Calculations on Fe on Ga's site with added H near the interface of Al2O3 on GaN(0001) (d = 3.4 Å into GaN, interface 1: Ga-polar GaN(0001)/Al₂O₃) with HSE06 (remark: one site in one model; not checked against measurements) yield an energy gained by moving H from an interstitial site 5.1 Å into GaN to the bound site, EF at the gap centre of GaN of 0.39 eV and a dissociation energy to interstitial H 5.1 Å inside the GaN, Fermi level at the bottom of the GaN conduction band of 0.77 eV.
Calculations on a •N≡Ga3 dangling bond with an added H, near the interface of HfO₂ on GaN(0001) (d = 1.3 Å into GaN, interface 2: N-polar GaN(000-1)/HfO₂) with HSE06 (remark: one site in one model; a lower structure may be missing; not checked against measurements) yield an energy gained by moving H from an interstitial site 5.1 Å into GaN to the bound site, EF at the gap centre of GaN of 2.60 eV and a dissociation energy to interstitial H 5.1 Å inside the GaN, Fermi level at the bottom of the GaN conduction band of 2.26 eV.